DFT results

crystal	symmetry	system	method	G0W0 electron effective mass along the lightest direction [m_e]	m_e* (G0W0, heaviest direction) [m_e]	assured G0W0 electron DOS effective mass [m_e]	G₀W₀ conduction-band complexity factor	assured n-type complexity factor calculated with G0W0
barium calcium magnesium phosphide (BaCaMgP2)	Cmc21, No. 36	start: r²SCAN, carriers: electrons	G0W0 from r²SCAN	0.20	1.15	0.55	1.5	1.5
LiHgZn3InS6	Pm, No. 6	start: r²SCAN, carriers: electrons	G0W0 from r²SCAN	0.19	0.22	0.20	1	1
Sb4TeSe5	Pmn21, No. 31	start: r²SCAN, carriers: electrons	G0W0 from r²SCAN	0.16	1.73	1.08	4.7	4.7